Q: What does PBEsol on HSE06 geometries give for the model's 48 Ga atoms bonded to four As in the GaAs in a stack of Al2O3 on arsenic-terminated (001) GaAs (remark: atoms' shifts narrowly missed their lab check; one small model of the interface)?
A: The site-averaged Ga 2p XPS binding energy shift from the mean peak position inside the GaAs (initial-state approximation) is -0.01 eV, the lower end of the range of initial-state Ga 2p binding energy shifts from the average line inside the GaAs is -0.25 eV and the maximum initial-state Ga 2p binding energy shift relative to the average line inside the GaAs is 0.22 eV.